At the r²SCAN level, CaIr2In7 (space group I4/mmm) shows a magnetic moment of 0.00 μ_B/atom.
At the evGW0 level, K2Li2(SeO3)(SeO4) (space group Pc) shows a calculated bandgap energy of 7.63 eV.